With r2SCAN, we obtain for Ga at the Σ9 (114)[1-10] symmetric tilt grain boundary in bcc Mo (one solute atom per 0.84 nm²) (remark: only its sign was checked against measurements) a Rice-Wang ΔW_sep per solute, most favorable free-surface site on either side of the fracture (< 0 embrittling) of -1.11 eV and a ΔW_sep (solute at its lowest-energy fracture-surface site) of -0.21 J m-2.

Calculations on N-doped Σ7 (321)[-111] symmetric tilt grain boundary in fcc Cu (0.96 nm² per solute atom) with PBEsol (remark: only its sign in r2SCAN was checked against measurements) yield a Rice-Wang ΔW_sep per solute, most favorable free-surface site on either side of the fracture (< 0 embrittling) of -0.57 eV.

With RPBE, we obtain for N segregated to the coincidence interface between Mo(001) and TiN(001) (Γ = 1/0.79 atoms/nm², 8:9 interface supercell, twisted by 45°, TiN lattice strained -0.7% and -0.7%) (remark: the same calculation in r2SCAN missed its lab check; an idealized interface, with no sites tried inside the TiN) a Rice-Wang ΔW_sep per solute, solute retained on the cleaved Mo surface (< 0 embrittling) of -1.23 eV.

Calculations on interfacial V in the Cu(111)/N-TiN(111) coincidence interface (N-terminated TiN) (Γ = 1/0.66 atoms/nm², 4:3 interface supercell, twisted by 30°, TiN lattice strained -2.4% and -2.4%) with RPBE (remark: the same calculation in r2SCAN missed its lab check; an idealized interface, with no sites tried inside the TiN; the two sides sheared, so it depends on the coverage) yield a Rice-Wang ΔW_sep per solute, solute retained on the cleaved Cu surface (< 0 embrittling) of 2.32 eV.

With RPBE, we obtain for Ti at the Mo(110)/β-Si3N4(0001) coincidence interface (Γ = 1/1.05 atoms/nm², 15:2 interface supercell, twisted by 19.5°, Si3N4 lattice strained 3.6% and 1.5%) (remark: the same calculation in r2SCAN missed its lab check; an idealized interface, with no sites tried inside the Si3N4; the fracture surfaces are metastable; the parted face has a broken bond, near which the guest sits; includes a transfer of charge that parted faces wouldn't have) a solute-induced change in the work of separation per solute atom in the Rice-Wang model, solute on the Si3N4 side after fracture (negative = embrittling) of -1.54 eV.